r²SCAN molecular dynamics gives one impact of a neutral 50 eV Ar atom on Mo(110), with half a layer of O in threefold hollows (2×1) (incident along the normal, aimed at a point 0.1 Å from the highest Mo atom, on a line that passes 1.77 Å from O 1.1 Å above the top and 1.78 Å from O 1.1 Å above the top, slab at 0 K) (remark: not checked against measurements; one trajectory, not a mean) a number of bonds of the slab remaining broken among retained atoms, after relaxation of 4 and a number of new bonds in the slab between the atoms that remain, after relaxing of 4.
r²SCAN molecular dynamics predicts that one impact of a neutral 25 eV Ar atom on F-covered W(110) (14.2 F nm⁻², added to the bare surface) (incident along the normal, on a line that passes 1.68 Å from F 1.6 Å above the top and 1.37 Å from F 1.3 Å above the top, slab at 0 K) (remark: not checked against measurements; one trajectory, not a mean) has a N_broken (slab bonds, final) of 0.00.
r²SCAN molecular dynamics gives one impact of a neutral 15 eV Ar atom on amorphous SiO2 with 4.1 Si-CH3 per nm² (0° incidence, targeted 0.1 Å from the center of the widest gap between the uppermost atoms, passing 1.83 Å from O at −1.7 Å and 1.53 Å from O at −2.5 Å relative to the top, 0 K slab) (remark: not checked against measurements; one trajectory, not a mean; a learned potential made the glass) a N_broken (slab bonds, final) of 0.00.
r²SCAN molecular dynamics predicts that one impact of a neutral 50 eV Ar atom on monoclinic HfO2(-111) hydroxylated with 2.3 nm⁻² terminal OH and 2.3 nm⁻² bridging OH (incident along the normal, aimed at a point 0.1 Å from the highest Hf atom, on a line that passes 1.78 Å from O 0.7 Å below the top and 0.10 Å from Hf 1.7 Å below the top, slab at 0 K) (remark: not checked against measurements; the pseudopotentials make the closest collision's repulsion too high; a longer run might end differently; one trajectory, not a mean) has a N_broken (slab bonds, final) of 0.00.
r²SCAN molecular dynamics predicts that one impact of a neutral 25 eV Kr atom on one-layer-thick 2D WSe2 (perpendicular impact, aimed 0.51 Å laterally from a surface Se at the very top and 1.48 Å from a W atom 1.7 Å beneath the top, 0 K slab) (remark: not checked against measurements; a longer run might end differently; one trajectory, not a mean) has a N_broken (slab bonds, final) of 0.00.
r²SCAN molecular dynamics predicts that one impact of a neutral 25 eV F atom on bare Cu(111) (incident along the normal, on a line that passes 0.71 Å from Cu at the top and 1.90 Å from Cu at the top, slab at 0 K) (remark: not checked against measurements; one trajectory, not a mean) has a N_broken (slab bonds, final) of 0.00.